compound & system & method & remark & segregation energy from the same sort of site in bulk TiSi$_{2}$ (negative if bound) at the most stable site [eV] \\
\hline
W on Si sites of the (011) twin boundary in the C54 polymorph of TiSi$_{2}$ & 0.88 solute atoms per nm², axes named a < b < c & PBEsol & not checked against measurements & -0.31 \\